Compound, Space group, Functional, ΔH_f [eV/atom]
MnFe₃, I4/mmm, r2SCAN, 0.11
Y₂Cu₃AgGa₄, P4̄m2, r2SCAN, -0.46
Na₃Tl₂NiO₆, C2/m, r2SCAN+U, -1.26
HfZr2Ni2AuZn3, Amm2, r2SCAN, -0.47
Ra₂MgPaO₆, Fm3̄m, r2SCAN, -3.10
C5H12Cl2N4OZn, P-1, r2SCAN+rVV10, -0.35
KTi₂Br₈, P1̄, r2SCAN+U+rVV10, -1.37
RbNpIrO6, Imma, r2SCAN, -2.02
YAgP₂, P4/nmm, r2SCAN, -0.82
InTa₄Te₆Se₂, Imm2, r2SCAN+rVV10, -0.54
Ga(IO₃)₃, P6₃, r2SCAN, -0.62
ScMg₂Pd₃, Cmmm, r2SCAN, -0.80
Ca8AuSb5, I-4, r2SCAN+rVV10, -1.16
MnSn₂Te₃, Pnma, r2SCAN+rVV10, -0.30
Ba₃ZnRuIrO₉, P3̄m1, r2SCAN, -2.03
Li₃CoH₆, C2/m, r2SCAN, -0.36
C₁₄H₁₀IN₃O₂, P1̄, r2SCAN+rVV10, 0.06
MoRhPt₄, C2/m, r2SCAN, -0.22
PrBe₁₃, Fm3̄c, r2SCAN, -0.16
Cu₂MnV₃(PO₄)₆, P1, r2SCAN+U, -2.27
TiBi, P6₃/mmc, r2SCAN, -0.22
PaVO5, C2/c, r2SCAN, -3.18
La2GeO2S3, Pnma, r2SCAN, -2.38
MoMn₂GeN, P4/mbm, r2SCAN, -0.28
NaTiSnCl₆, C2/c, r2SCAN+U+rVV10, -1.66
Sr₆CuAg₃, P2₁/m, r2SCAN, -0.12
BaAgSn, P6₃/mmc, r2SCAN, -0.53
Cs₄NiP₂S₈, P1̄, r2SCAN+rVV10, -1.03
Nb₆FeNi, I4/mmm, r2SCAN, 0.03
Ge7Si9, P1, r2SCAN, 0.01
Ca₂CuGe₃, P6/mmm, r2SCAN, -0.58
Ba₃Au₂Al₄, C2/m, r2SCAN, -0.49